Simulation summary

[rev-vdW-DF2] SiH3OCH(CH3)2 adsorbed on Si/Ti-terminated C54-TiSi2(131) (axes a < b < c) (remark: this method missed its lab check; some starts fell apart, so it may be short-lived): adsorption energy (negative if bound) = -1.92 eV, formation energy (against CH4(g), H2O(g), SiH4(g) and H2(g)) = -0.48 eV
[RPBE//rev-vdW-DF2] SiH3Cl adsorbed on Si-terminated NbSi2(10-12) precovered with 5.2 I per nm², 1.53 nm² cell (remark: the same calculation in rev-vdW-DF2 missed its lab check on clean surfaces): adsorption energy (negative if bound) = 0.29 eV
[RPBE-D3//r2SCAN+rVV10] MoF6 adsorbed at the bare (110) facet of InP, not dissociated, surface concentration 0.68E14 cm-2 (remark: the same calculation in r2SCAN+rVV10 missed its lab check): adsorption energy (negative if bound) = -0.68 eV
[r2SCAN+rVV10//rev-vdW-DF2] Al(Me-amd)(C2H5)2 on the Al-terminated Ni2Al3(10-11) slab, Me-amd: N,N'-dimethylacetamidinate (remark: the same calculation in rev-vdW-DF2 missed its lab check): adsorption energy (negative if bound) = -2.45 eV, formation energy (against Al(s), CH4(g), NH3(g) and H2(g)) = 4.56 eV